Simulation summary

At the r²SCAN+rVV10 level, TlI (001) [Cmcm] grown on LaP (100) [Fm-3m] shows a separation work of 0.56 J/m2, a smallest cross-interface atomic separation of 3.05 Å and a dipole-induced potential shift at the interface of 0.53 eV.